Compound; Case; Functional; Remark; ΔE_B(O 1s, initial state) with respect to the pristine-film O average [eV]; Defect-induced initial-state shift in the O 1s binding energy of the same atom [eV]
amorphous In-Ga oxide (In:Ga = 1:2); "O atom (bonded to 2 In and 1 Ga; 2.94 Å from the defect) at interstitial H (charge -1; as H on metal; nearest metals Ga at 1.7 Å, In at 2.1 Å, Ga at 2.5 Å, Ga at 3.1 Å and Ga at 3.4 Å)"; DFT (r2SCAN); "not checked against measurements; a learned potential made the glass; usually not the lowest form at this charge; without the cell's charged background, about 0.2 eV higher per unit of positive charge; with the core hole its sign may differ"; 0.28; 0.02
amorphous InGaZnO_x (In/Ga/Zn molar ratio 3/1/1); "O atom (bonded to 3 In and 1 Ga; 3.54 Å from the defect) at an O vacancy holding one H (charge +1; as H on metal; the missing O was bonded to 4 In; nearest metals In at 2.1 Å, In at 2.2 Å, In at 2.6 Å, In at 2.6 Å and In at 3.7 Å)"; DFT (r2SCAN); "not checked against measurements; a learned potential made the glass; without the cell's charged background, about 0.2 eV higher per unit of positive charge; with the core hole its sign may differ"; 0.25; 0.00
amorphous ternary oxide containing gallium and zinc in a mole ratio of 1 to 5; "O atom (bonded to 2 Ga and 1 Zn; 3.10 Å from the defect) at interstitial H (charge +1; as a hydroxyl; nearest metals Ga at 2.5 Å, Zn at 2.6 Å, Zn at 2.9 Å, Zn at 2.9 Å and Zn at 3.0 Å)"; DFT (r2SCAN); "not checked against measurements; a learned potential made the glass; without the cell's charged background, about 0.2 eV higher per unit of positive charge; with the core hole its sign may differ"; 0.55; 0.23
amorphous ternary oxide containing indium and zinc in a mole ratio of 5 to 1; "O atom (neighbours Zn at 2.01 Å (which has 3 O), In at 2.05 Å (6 O), Zn at 2.09 Å (4 O), In at 2.18 Å (6 O); 2.76 Å from the defect) at an O vacancy (charge 0; the missing O was bonded to 1 In and 2 Zn; nearest metals Zn at 1.6 Å, Zn at 1.6 Å, In at 1.8 Å, In at 3.1 Å and In at 3.6 Å)"; DFT (r2SCAN); "not checked against measurements; a learned potential made the glass; with the core hole its sign may differ"; -0.06; 0.21
amorphous ternary oxide containing indium and zinc in a mole ratio of 2 to 1; "O atom (bonded to 4 In; 3.85 Å from the defect) at interstitial H (charge -1; as a hydroxyl; nearest metals In at 2.4 Å, In at 2.7 Å, In at 2.7 Å, In at 3.3 Å and In at 3.4 Å)"; DFT (r2SCAN); "not checked against measurements; a learned potential made the glass; it may ionize in a larger cell; metals trap two of the electrons, and in HSE06 such forms are almost never as stable as charge +1; without the cell's charged background, about 0.2 eV higher per unit of positive charge; with the core hole its sign may differ"; 0.29; 0.05
amorphous InGaZnO_x (In/Ga/Zn molar ratio 4/2/3); "O atom (bonded to 1 In and 2 Ga; 2.84 Å from the defect) at an O vacancy holding one H (charge -1; as H on metal; the missing O was bonded to 1 In, 1 Ga and 2 Zn; nearest metals Ga at 1.7 Å, Zn at 1.9 Å, Zn at 1.9 Å, In at 2.6 Å and Ga at 3.2 Å)"; DFT (r2SCAN); "not checked against measurements; a learned potential made the glass; metals trap two of the electrons, and in HSE06 such forms are almost never as stable as charge +1; without the cell's charged background, about 0.2 eV higher per unit of positive charge; with the core hole its sign may differ"; 0.18; -0.23
amorphous ternary oxide containing gallium and zinc in a mole ratio of 1 to 1; "O atom (bonded to 3 Ga; 2.94 Å from the defect) at interstitial H (charge -1; as a hydroxyl; nearest metals Zn at 2.2 Å, Zn at 2.4 Å, Ga at 2.5 Å, Ga at 3.0 Å and Ga at 3.0 Å)"; DFT (r2SCAN); "not checked against measurements; a learned potential made the glass; metals trap two of the electrons; includes a lasting rearrangement of the glass; without the cell's charged background, about 0.2 eV higher per unit of positive charge; with the core hole its sign may differ"; 0.55; -0.11
amorphous ternary oxide containing gallium and zinc in a mole ratio of 5 to 1; "O atom (bonded to 2 Ga and 1 Zn; 3.36 Å from the defect) at interstitial H (charge -1; as a hydroxyl; nearest metals Ga at 2.4 Å, Ga at 2.5 Å, Ga at 2.6 Å, Ga at 2.6 Å and Ga at 2.9 Å)"; DFT (r2SCAN); "not checked against measurements; a learned potential made the glass; metals trap two of the electrons; includes a lasting rearrangement of the glass; without the cell's charged background, about 0.2 eV higher per unit of positive charge; with the core hole its sign may differ"; 0.19; 0.02
amorphous ternary oxide containing indium and zinc in a mole ratio of 1 to 2; "O atom (bonded to 1 In and 3 Zn; 3.00 Å from the defect) at an O vacancy holding one H (charge +1; as H on metal; the missing O was bonded to 4 Zn; nearest metals Zn at 1.9 Å, Zn at 1.9 Å, Zn at 2.0 Å, Zn at 2.5 Å and Zn at 3.5 Å)"; DFT (r2SCAN); "not checked against measurements; a learned potential made the glass; without the cell's charged background, about 0.2 eV higher per unit of positive charge; with the core hole its sign may differ"; 0.33; 0.08
amorphous InGaZnO_x (In/Ga/Zn molar ratio 3/2/1); "O atom (bonded to 2 In and 1 Ga; 3.36 Å from the defect) at an O vacancy holding one H (charge +1; as H on metal; the missing O was bonded to 3 In; nearest metals In at 2.0 Å, In at 2.5 Å, In at 3.2 Å, In at 3.3 Å and Ga at 3.5 Å)"; DFT (r2SCAN); "not checked against measurements; a learned potential made the glass; without the cell's charged background, about 0.2 eV higher per unit of positive charge; with the core hole its sign may differ"; 0.03; -0.01
amorphous ternary oxide containing gallium and zinc in a mole ratio of 1 to 2; "O atom (of a hydroxyl; neighbours Ga at 1.94 Å (which has 3 O), Zn at 2.10 Å (4 O), Zn at 2.12 Å (4 O); H at 0.981 Å; 0.98 Å from the defect) at interstitial H (charge -1; as a hydroxyl; nearest metals Zn at 2.4 Å, Zn at 2.5 Å, Ga at 2.6 Å, Zn at 2.7 Å and Ga at 3.2 Å)"; DFT (r2SCAN); "not checked against measurements; a learned potential made the glass; the structure isn't a minimum in HSE06; metals trap two of the electrons, and in HSE06 such forms are almost never as stable as charge +1; includes a lasting rearrangement of the glass; without the cell's charged background, about 0.2 eV higher per unit of positive charge; with the core hole its sign may differ"; 0.85; 1.78
amorphous InGaZnO_x (In/Ga/Zn molar ratio 2/1/2); "O atom (bonded to 2 In and 1 Zn; 2.79 Å from the defect) at an O vacancy holding one H (charge +1; as H on metal; the missing O was bonded to 1 In, 1 Ga and 1 Zn; nearest metals Ga at 1.7 Å, In at 2.3 Å, Zn at 2.4 Å, In at 3.3 Å and Zn at 3.3 Å)"; DFT (r2SCAN); "not checked against measurements; a learned potential made the glass; without the cell's charged background, about 0.2 eV higher per unit of positive charge; with the core hole its sign may differ"; -0.06; -0.18
amorphous InGaZnO_x (In/Ga/Zn molar ratio 1/3/6); "O atom (bonded to 2 Ga and 2 Zn; 3.34 Å from the defect) at an O vacancy with one H 2.9 Å away (charge -1; as H on metal; the missing O was bonded to 1 Ga and 2 Zn; the metals nearest to the vacant site are Ga at 1.5 Å, Zn at 1.7 Å, Zn at 1.8 Å, Zn at 2.7 Å and Ga at 3.3 Å)"; DFT (r2SCAN); "not checked against measurements; a learned potential made the glass; metals trap two of the electrons, and in HSE06 such forms are almost never as stable as charge +1; without the cell's charged background, about 0.2 eV higher per unit of positive charge; with the core hole its sign may differ"; 0.22; 0.05
amorphous ternary oxide containing indium and gallium in a mole ratio of 1 to 5; "O atom (bonded to 1 In and 2 Ga; 3.33 Å from the defect) at interstitial H (charge +1; as a hydroxyl; nearest metals Ga at 2.3 Å, In at 2.6 Å, Ga at 2.7 Å, In at 2.9 Å and In at 2.9 Å)"; DFT (r2SCAN); "not checked against measurements; a learned potential made the glass; without the cell's charged background, about 0.2 eV higher per unit of positive charge; with the core hole its sign may differ"; 0.54; 0.16
reduced-density amorphous InGaZnO4 (ρ = 4.75 g cm⁻³); "O atom (bonded to 2 In and 1 Zn; 3.13 Å from the defect) at an O vacancy with one H 3.0 Å away (charge -1; as H on metal; the missing O was bonded to 2 In and 1 Zn; the metals nearest to the vacant site are In at 1.4 Å, In at 2.4 Å, Zn at 2.6 Å, Ga at 3.1 Å and In at 3.7 Å)"; DFT (r2SCAN); "not checked against measurements; a learned potential made the glass; metals trap two of the electrons, and in HSE06 such forms are almost never as stable as charge +1; without the cell's charged background, about 0.2 eV higher per unit of positive charge; with the core hole its sign may differ"; -0.73; -0.36
amorphous InGaZnO_x (In/Ga/Zn molar ratio 1/4/1); "O atom (bonded to 2 Ga and 1 Zn; 3.71 Å from the defect) at an O vacancy holding two H (charge +2; as one H on metal and a hydroxyl; the missing O was bonded to 1 In, 1 Ga and 1 Zn; nearest metals Ga at 2.0 Å, In at 2.2 Å, Zn at 2.2 Å, Ga at 3.2 Å and Ga at 3.8 Å)"; DFT (r2SCAN); "not checked against measurements; a learned potential made the glass; without the cell's charged background, about 0.2 eV higher per unit of positive charge; with the core hole its sign may differ"; 0.34; 0.00
amorphous In-Ga-Zn oxide (In:Ga:Zn = 1:1:4); "O atom (bonded to 1 In and 3 Zn; 3.73 Å from the defect) at interstitial H (charge -1; as a hydroxyl; nearest metals Zn at 2.3 Å, Zn at 2.7 Å, Zn at 2.7 Å, Ga at 2.8 Å and In at 2.8 Å)"; DFT (r2SCAN); "not checked against measurements; a learned potential made the glass; metals trap two of the electrons, and in HSE06 such forms are almost never as stable as charge +1; includes a lasting rearrangement of the glass; without the cell's charged background, about 0.2 eV higher per unit of positive charge; with the core hole its sign may differ"; -0.13; -0.10
amorphous In-Ga-Zn oxide (In:Ga:Zn = 2:1:1); "O atom (neighbours Zn at 1.96 Å (which has 4 O), In at 2.09 Å (5 O), In at 2.11 Å (7 O); 2.72 Å from the defect) at interstitial H (charge -1; as H on metal; nearest metals In at 1.8 Å, In at 1.9 Å, Zn at 2.7 Å, Zn at 3.0 Å and In at 3.2 Å)"; DFT (r2SCAN); "not checked against measurements; a learned potential made the glass; usually not the lowest form at this charge; without the cell's charged background, about 0.2 eV higher per unit of positive charge; with the core hole its sign may differ"; -0.80; -0.42
amorphous InGaZnO_x (In/Ga/Zn molar ratio 2/3/1); "O atom (bonded to 2 In and 2 Ga; 2.61 Å from the defect) at interstitial H (charge -1; as H on metal; nearest metals Ga at 1.7 Å, In at 1.9 Å, Ga at 2.8 Å, Ga at 3.0 Å and Ga at 3.0 Å)"; DFT (r2SCAN); "not checked against measurements; a learned potential made the glass; usually not the lowest form at this charge; without the cell's charged background, about 0.2 eV higher per unit of positive charge; with the core hole its sign may differ"; 0.43; 0.13
amorphous InGaZnO_x (In/Ga/Zn molar ratio 1/1/2); "O atom (bonded to 2 In and 2 Zn; 3.67 Å from the defect) at interstitial H (charge -1; as a hydroxyl; nearest metals Zn at 2.2 Å, In at 2.4 Å, Zn at 2.4 Å, Zn at 2.7 Å and Zn at 3.0 Å)"; DFT (r2SCAN); "not checked against measurements; a learned potential made the glass; it may ionize in a larger cell; metals trap two of the electrons, and in HSE06 such forms are almost never as stable as charge +1; without the cell's charged background, about 0.2 eV higher per unit of positive charge; with the core hole its sign may differ"; -0.17; -0.20
amorphous InGaZnO_x (In/Ga/Zn molar ratio 4/1/1); "O atom (bonded to 2 In and 2 Zn; 3.41 Å from the defect) at an O vacancy with one H 4.2 Å away (charge -1; as H on metal; the missing O was bonded to 1 In and 2 Ga; the metals nearest to the vacant site are Zn at 1.7 Å, In at 1.8 Å, In at 2.3 Å, In at 2.4 Å and Ga at 3.5 Å)"; DFT (r2SCAN); "not checked against measurements; a learned potential made the glass; metals trap two of the electrons, and in HSE06 such forms are almost never as stable as charge +1; without the cell's charged background, about 0.2 eV higher per unit of positive charge; with the core hole its sign may differ"; 0.47; -0.05
amorphous InGaZnO_x (In/Ga/Zn molar ratio 1/2/1); "O atom (bonded to 4 In; 2.77 Å from the defect) at an O vacancy holding two H (charge 0; as two H on metals; the missing O was bonded to 2 In, 1 Ga and 1 Zn; nearest metals Zn at 2.1 Å, In at 2.2 Å, Ga at 2.3 Å, In at 2.4 Å and In at 3.3 Å)"; DFT (r2SCAN); "not checked against measurements; a learned potential made the glass; with the core hole its sign may differ"; 0.22; 0.20
amorphous ternary oxide containing indium and gallium in a mole ratio of 2 to 1; "O atom (neighbours Ga at 1.84 Å (which has 4 O), Ga at 1.86 Å (5 O), In at 2.05 Å (6 O); 3.53 Å from the defect) at an O vacancy with one H 4.3 Å away (charge -1; as H on metal; the missing O was bonded to 2 In and 1 Ga; the metals nearest to the vacant site are In at 1.8 Å, In at 2.0 Å, In at 2.2 Å, In at 2.3 Å and In at 3.8 Å)"; DFT (r2SCAN); "not checked against measurements; a learned potential made the glass; it may ionize in a larger cell; metals trap two of the electrons, and in HSE06 such forms are almost never as stable as charge +1; without the cell's charged background, about 0.2 eV higher per unit of positive charge; with the core hole its sign may differ"; -0.86; -0.48
amorphous InGaZnO_x (In/Ga/Zn molar ratio 2/1/3); "O atom (bonded to 4 Zn; 3.40 Å from the defect) at an O vacancy holding one H (charge -1; as H on metal; the missing O was bonded to 2 In and 2 Zn; nearest metals In at 2.2 Å, In at 2.3 Å, Zn at 2.4 Å, Ga at 2.9 Å and Zn at 3.0 Å)"; DFT (r2SCAN); "not checked against measurements; a learned potential made the glass; it may ionize in a larger cell; metals trap two of the electrons, and in HSE06 such forms are almost never as stable as charge +1; without the cell's charged background, about 0.2 eV higher per unit of positive charge; with the core hole its sign may differ"; 0.52; 0.06